Calculated properties

H-containing amorphous SiOCN (11 at.% H, simulated as Si₄₀O₄₀N₁₈C₁₀H₁₄), one CO2 molecule, at one cell's lowest site, centred 2.85 Å from the nearest atom of the undisturbed glass, closest contact O to H 2.18 Å by r2SCAN+rVV10 (remark: not checked against measurements; the glass is a bond-switching model; for the intact gas, which may also react with the glass) -> gas insertion energy E_ins (w.r.t. the free gas, negative for binding) -0.54 eV, E_sol(with ZPE) − E_sol(without ZPE) 0.03 eV
polar orthorhombic (Pca21) Hf0.5Zr0.5O2 with Sc on 6.25% of the cation sites and compensating vacancies on 1.56% of the O sites, (111) film at -3% biaxial strain, one quasi-random Hf15Zr15Sc2O63 cell, uniform polarization reversal with the polar and spacer layers swapping roles by r2SCAN+rVV10 -> average anion displacement relative to the cations 0.584 Å, mean effective charge of an anion over its switching displacement -1.97 e